We ran r²SCAN on monoclinic Y-Zn-In compound Y3ZnIn3 (C2/m) and found that its average volume of yttrium atoms by Bader partitioning is 18.7 Å^3, its average volume of zinc atoms by Bader partitioning is 22.2 Å^3 and its average volume of indium atoms by Bader partitioning is 34.1 Å^3.
We ran r²SCAN on orthorhombic B1 Ga1 Mg2 O5 (Pbam) and found that its average volume of magnesium atoms by Bader partitioning is 4.5 Å^3, its average volume of gallium atoms by Bader partitioning is 7.1 Å^3, its average volume of boron atoms by Bader partitioning is 1.5 Å^3 and its average volume of oxygen atoms by Bader partitioning is 13.3 Å^3.
When monoclinic Ag-In-Ga compound Ag2InGa2 (C2/m) is calculated with r²SCAN, the average volume of silver atoms by Bader partitioning is 20.6 Å^3, the average volume of indium atoms by Bader partitioning is 23.9 Å^3 and the average volume of gallium atoms by Bader partitioning is 18.5 Å^3.
When monoclinic Se6 Sn3 Te1 (P21/m) is calculated with r²SCAN+rVV10, the average volume of tin atoms by Bader partitioning is 22.4 Å^3, the average volume of tellurium atoms by Bader partitioning is 25.6 Å^3 and the average volume of selenium atoms by Bader partitioning is 31.1 Å^3.
When hexagonal barium copper zinc phosphide Ba2CuZn2P3 (P63/mmc) is calculated with r²SCAN, the average volume of barium atoms by Bader partitioning is 26.0 Å^3, the average volume of copper atoms by Bader partitioning is 16.8 Å^3, the average volume of zinc atoms by Bader partitioning is 15.0 Å^3 and the average volume of phosphorus atoms by Bader partitioning is 27.2 Å^3.
When hexagonal molybdenum gallium tin carbide Mo4GaSnC2 (P-6m2) is calculated with r²SCAN, the average volume of molybdenum atoms by Bader partitioning is 13.9 Å^3, the average volume of gallium atoms by Bader partitioning is 16.6 Å^3, the average volume of tin atoms by Bader partitioning is 20.8 Å^3 and the average volume of carbon atoms by Bader partitioning is 9.4 Å^3.
We ran r²SCAN on orthorhombic Sc-Rh-Ir-In compound Sc2RhIrIn4 (Amm2) and found that its average volume of scandium atoms by Bader partitioning is 12.3 Å^3, its average volume of rhodium atoms by Bader partitioning is 23.1 Å^3, its average volume of iridium atoms by Bader partitioning is 25.9 Å^3 and its average volume of indium atoms by Bader partitioning is 22.3 Å^3.
We ran r²SCAN on hexagonal Mg-Zr-Sn compound Mg14ZrSn (P-6m2) and found that its average volume of magnesium atoms by Bader partitioning is 16.2 Å^3, its average volume of zirconium atoms by Bader partitioning is 75.8 Å^3 and its average volume of tin atoms by Bader partitioning is 53.5 Å^3.
We ran r²SCAN on tetragonal palladium gallium antimonide Pd5GaSb (P4/mmm) and found that its average volume of palladium atoms by Bader partitioning is 16.9 Å^3, its average volume of gallium atoms by Bader partitioning is 12.2 Å^3 and its average volume of antimony atoms by Bader partitioning is 18.8 Å^3.
When triclinic barium bismuth fluoride Ba4Bi3F17 (P1) is calculated with r²SCAN, the average volume of barium atoms by Bader partitioning is 22.9 Å^3, the average volume of bismuth atoms by Bader partitioning is 15.7 Å^3 and the average volume of fluorine atoms by Bader partitioning is 14.1 Å^3.
We ran r²SCAN+rVV10 on BiScSe2 (R-3m) and found that its average volume of bismuth atoms by Bader partitioning is 35.7 Å^3, its average volume of scandium atoms by Bader partitioning is 10.4 Å^3 and its average volume of selenium atoms by Bader partitioning is 31.4 Å^3.
When monoclinic Zr-Ni-Rh compound Zr2NiRh (P21/m) is calculated with r²SCAN, the average volume of zirconium atoms by Bader partitioning is 14.3 Å^3, the average volume of nickel atoms by Bader partitioning is 18.0 Å^3 and the average volume of rhodium atoms by Bader partitioning is 22.9 Å^3.